DFT results

compound  symmetry  functional  result
In2Ti2O7  C2/m  DFT-PBEsol  volume per atom 13.7 Å3/atom
KMg4Sb3  P4/mmm  DFT-PBEsol  effective mass of electrons 0.39 m_e